First-principles data

When a single Mo adatom on Au(100) is calculated with transition-state theory on PBEsol with r2SCAN+rVV10's prefactor (remark: the same calculation in r2SCAN+rVV10 missed its lab check on barriers; the adatom is metastable, as it's lower once it enters or rearranges the surface; functionals disagree on its spin), the rate per path of hopping in the easiest direction (25 °C) is 1.7e-05 s⁻¹, the rate per path of hopping in the easiest direction (100 °C) is 0.050 s⁻¹, the rate per path of hopping in the easiest direction (250 °C) is 460 s⁻¹ and the rate per path of hopping in the easiest direction (400 °C) is 72000 s⁻¹.

When Ru_1 on clean GaAs(110) is calculated with transition-state theory on r2SCAN+rVV10 (remark: this method missed its lab check on barriers; it lies within the top layers, so is no ordinary adatom; functionals disagree on its spin), the rate per path of hopping in the easiest direction (25 °C) is 0.0017 s⁻¹, the rate per path of hopping in the easiest direction (100 °C) is 1.9 s⁻¹, the rate per path of hopping in the easiest direction (250 °C) is 5500 s⁻¹ and the rate per path of hopping in the easiest direction (400 °C) is 460000 s⁻¹.

We ran transition-state theory on r2SCAN+rVV10 on a single Cu adatom on W(110) with 0.25 ML Ru substituted into the top layer (remark: not checked against measurements; the added element's arrangement is assumed) and found that its rate per path of hopping in the easiest direction (25 °C) is 780000 s⁻¹, its rate per path of hopping in the easiest direction (100 °C) is 1.4e+07 s⁻¹, its rate per path of hopping in the easiest direction (250 °C) is 3.8e+08 s⁻¹ and its rate per path of hopping in the easiest direction (400 °C) is 2.4e+09 s⁻¹.

We ran transition-state theory on r2SCAN+rVV10 on an isolated W adatom on Cl-passivated Si(111) with one Cl per top-layer Si atom (remark: this method missed its lab check on barriers; may depend on the cell and k-mesh; assumes that the spin changes freely along the path) and found that its rate per path of hopping in the easiest direction (25 °C) is 1.4e-21 s⁻¹, its rate per path of hopping in the easiest direction (100 °C) is 7.7e-15 s⁻¹, its rate per path of hopping in the easiest direction (250 °C) is 3.8e-07 s⁻¹ and its rate per path of hopping in the easiest direction (400 °C) is 0.0069 s⁻¹.

We ran transition-state theory on RPBE with r2SCAN+rVV10's prefactor on an isolated Cl adatom on Ag(111) (remark: the same calculation in r2SCAN+rVV10 missed its lab check on barriers; only a scale, as the barrier is under 3 kT) and found that its rate per path of hopping in the easiest direction (25 °C) is 2.4e+11 s⁻¹, its rate per path of hopping in the easiest direction (100 °C) is 3.6e+11 s⁻¹, its rate per path of hopping in the easiest direction (250 °C) is 5.8e+11 s⁻¹ and its rate per path of hopping in the easiest direction (400 °C) is 7.6e+11 s⁻¹.

When a Cu self-adatom on Cu(100) in the presence of 0.25 ML N is calculated with transition-state theory on RPBE with r2SCAN+rVV10's prefactor (remark: not checked against measurements; the added element's arrangement is assumed), the rate per path of hopping in the easiest direction (25 °C) is 8.8 s⁻¹, the rate per path of hopping in the easiest direction (100 °C) is 2000 s⁻¹, the rate per path of hopping in the easiest direction (250 °C) is 930000 s⁻¹ and the rate per path of hopping in the easiest direction (400 °C) is 2.9e+07 s⁻¹.

We ran transition-state theory on PBEsol with r2SCAN+rVV10's prefactor on a single Co adatom on bare α-quartz SiO2(0001), closed by siloxane bridges (remark: the same calculation in r2SCAN+rVV10 missed its lab check on barriers; only a scale, as the barrier is under 3 kT) and found that its rate per path of hopping in the easiest direction (100 °C) is 1.7e+11 s⁻¹, its rate per path of hopping in the easiest direction (250 °C) is 3.9e+11 s⁻¹ and its rate per path of hopping in the easiest direction (400 °C) is 6.2e+11 s⁻¹.

When an isolated Rh adatom on Rh(100) is calculated with transition-state theory on RPBE with r2SCAN+rVV10's prefactor (remark: the same calculation in r2SCAN+rVV10 missed its lab check on barriers), the rate per path of hopping in the easiest direction (25 °C) is 0.0081 s⁻¹, the rate per path of hopping in the easiest direction (100 °C) is 6.7 s⁻¹, the rate per path of hopping in the easiest direction (250 °C) is 14000 s⁻¹ and the rate per path of hopping in the easiest direction (400 °C) is 990000 s⁻¹.